Simulation summary

Crystal  Symmetry  Case  Method  Remark  Result
Ni7Ir3 (510) surface  C2/m, no. 12  -  DFT (r2SCAN)  -  vacuum work function 5.15 eV
HfTaC2 (10-14) surface  R-3m, no. 166  -  PET-MAD, on structures that it relaxed and DFT didn't  on (10−14), O next to Hf, H to C  MLIP energy of adjacent coadsorbed H2O fragments (MLIP-relaxed structures) -1.03 eV
ZnAlSbTe  R3m  -  HSE06+D3  -  calculated minimum direct band gap 2.00 eV; calculated band-gap energy (incl. SOC) 1.73 eV; density 5.09 g/cc; energy relative to competing phases 14 meV per atom
Tb2Mg (001) surface  I4/mmm, no. 139  -  RPBE  -  RPBE adsorption energy of H -0.63 eV; RPBE adsorption energy of S -3.72 eV; RPBE adsorption energy of H relative to that of S 3.08 eV
Ti13Co8Al9  R3m, no. 160  -  DFT (r2SCAN)  -  average volume per atom 14.1 Å³ per atom
CaIn2O4 (100) surface  Pnma, no. 62  slab: large  the study of adsorption in HSE06+D4 (starting from r²SCAN's structures)  -  energy of adsorption of CO from the D4-corrected HSE06 hybrid functional -0.44 eV
HgIn4P4S (11-20) surface  R3m, no. 160  -  DFT (r2SCAN)  -  ionization potential 5.55 eV
Co4Pt12Si16H  Pm, no. 6  without spin polarization  DFT (r2SCAN)  -  density 11.04 g/cc; cohesive energy Ec 5.56 eV per atom; density of states at the Fermi energy 0.258 per eV per atom
Cu2MgSiSe2S2  C2, no. 5  -  DFT (r2SCAN)  -  formation enthalpy -0.74 eV per atom
Ca5ZnO6 (131) surface  C2/m, no. 12  -  DFT (r2SCAN)  -  ionization potential 4.35 eV
ZrPtSi  Pnma, no. 62  -  DFT (r2SCAN)  -  modulus of rigidity 109 GPa; Young's modulus of elasticity 275 GPa
ZnMn3Te4  P-43m, no. 215  -  r²SCAN+rVV10  -  calculated bandgap 1.67 eV
Ba2MgMoO6 (111) surface  Fm-3m, no. 225  -  r²SCAN+U  -  surface formation energy 1.21 J/m2
Sc3Mn4Ge4  Immm  (015) surface  DFT (r2SCAN)  -  surface formation energy 1.46 J/m2
Zr2CoAs  P2_1/m, no. 11  -  DFT (r2SCAN)  -  formation enthalpy -0.82 eV per atom
Sb8Se3  R-3m, no. 166  -  r²SCAN+D4  -  bulk modulus B 35 GPa